| formula | symmetry | theory | cell volume per atom [Å3/atom] |
|---|---|---|---|
| TiSi5O12 | C2, #5 | r2SCAN | 13.3 |
| Mg2PbN | R-3m, #166 | r2SCAN | 17.5 |
| AlS | R3m | HSE06+D3 | 20.9 |
| ZnMo3O7 | R3, #146 | r2SCANh | 11.2 |